Computed values

Formula & Symmetry & System & Functional & Remark & Result \\
\hline
NASICON-type NaHf$_2$(AsO$_4$)$_3$ & - & Mg substitutional on Na, Δμ at the growth limit of lowest defect ΔH$_f$ & r2SCAN with HSE06 band edges & - & formation energy at the VBM for charge state +1 -1.88 eV; formation energy at the VBM for charge state 0 2.75 eV; formation energy at the VBM for charge state -1 6.57 eV \\
Ag3Sb & Pmmn & (100) surface, ending in Ag3Sb over Ag3Sb & r2SCAN meta-GGA & - & direction-averaged surface stress (tensile positive) 1.9 N/m \\
Cs$_2$Cu$_3$SnF$_{12}$ & R$\bar{3}$m, #166 & (0001) slab, top layer Cs, then 3 F, from the bulk band edges & HSE06 hybrid DFT & - & conduction band minimum below the vacuum level 3.4 eV \\
ilmenite-type LiNbO$_3$ & R$\bar{3}$, #148 & H interstitial & DD-RSH-CAM & - & trap level E$_t$ − E$_v$ (+/0) 5.16 eV; trap depth E$_c$ − E$_t$ (+/0) 1.68 eV; trap level E$_t$ − E$_v$ (0/−) 5.24 eV; trap depth E$_c$ − E$_t$ (0/−) 1.61 eV \\
Y4Si2O7S3 & I41/amd & Mg on Y's site, site 16h at 0 0.01 0.34 & DD-RSH-CAM & further charges may be stable & trap level E$_t$ − E$_v$ (0/−) 0.89 eV; trap depth E$_c$ − E$_t$ (0/−) 3.31 eV \\
CdBeS$_2$ & Pna2$_1$, #33 & Cd self-interstitial & r2SCAN with HSE06 band edges & - & trap level E$_t$ − E$_v$ (2+/+) 2.48 eV; trap depth E$_c$ − E$_t$ (2+/+) 1.12 eV; trap level E$_t$ − E$_v$ (+/0) 2.70 eV; trap depth E$_c$ − E$_t$ (+/0) 0.89 eV; trap level E$_t$ − E$_v$ (0/−) 3.09 eV; trap depth E$_c$ − E$_t$ (0/−) 0.51 eV \\
Ge$_3$F$_8$ & P2$_1$/c, #14 & F vacancy, reduced coordinates (0.33, 0.19, 0.04), position 4e & DD-RSH-CAM & - & trap level E$_t$ − E$_v$ (+/−) 4.37 eV; trap depth E$_c$ − E$_t$ (+/−) 3.59 eV \\
Cu$_2$CdSiSe$_4$ & I$\bar{4}$2m, #121 & (001) slab, top layer half a layer of Cu, then 2 Se, from the bulk band edges & HSE06 hybrid DFT & - & conduction band minimum below the vacuum level 3.8 eV \\